DFT results

Ga6AlSb7 in R3, neutral Al-on-Ga antisite (site 2 of 2), 28-atom cell, from the pure elements
functional: PBEsol
defect formation energy: 0.03 eV